DFT results

r2SCAN predicts that Al8Hf3W (#160) has an ε1 at 633 nm of 6.3 and an imaginary part of the relative permittivity at 633 nm of 25.

r2SCAN predicts that B2GaMg2Pt5 (#127) has a DOS at the Fermi level of 0.33 per eV per atom.

r2SCAN+rVV10 predicts that IOPa (#166) has an electron density-of-states effective mass of 6.8 m_0, an effective density of states in the conduction band at 300 K of 4.4e+20 cm^-3, a spacing of the two lowest conduction bands in the spin channel of the CBM of 0.00 eV, a mh* of 16 m_0, a density of states effective mass of holes of 15 m_0 and a NV (300 K) of 1.5e+21 cm^-3.

r2SCAN gives CaF6Rh (#148) an electron density-of-states effective mass of 4.0 m_0, an effective density of states in the conduction band at 300 K of 2e+20 cm^-3, a spacing of the two lowest conduction bands in the spin channel of the CBM of 2.54 eV, an opposite-spin CB edge relative to the overall CB minimum of 2.34 eV, a mh* of 12 m_0 and a density of states effective mass of holes of 16 m_0.

r2SCAN predicts that Ir9TiZr2 (#123) has a wavelength at the reflectance minimum of 690 nm and a reflectance at the dip minimum of 48 %.

r2SCAN gives Au9BiGa2 (#191) a Bader volume averaged over Au sites of 19.4 Å3, a Bader volume averaged over Ga sites of 12.0 Å3 and a Bader volume averaged over Bi sites of 23.7 Å3.

r2SCAN+rVV10 predicts that La5NSe4 (I4/mmm) has a bare Drude plasma energy of 3.90 eV, a minimum unscreened ħω_p over polarizations of 2.90 eV, a lowest plasmon frequency of 2.00 eV, an above-plasmon transparency window width of 0.00 eV, a −ε′/ε″ (633 nm) of 0.22 and a solar-weighted absorptance of an optically thick sample of 53 %.

r2SCAN+rVV10 predicts that SbSe (#164) has a plasma energy of 0.48 eV, a square root of the mean-square Fermi velocity of 2.82 ×10⁵ m/s, a figure of merit ρ0λ of 685 ×10⁻¹⁶ Ω m², a minimum plasma frequency of 0.37 eV, a maximum plasma energy ħω_p of 0.53 eV and a ρ0λ along the best axis of 594 ×10⁻¹⁶ Ω m².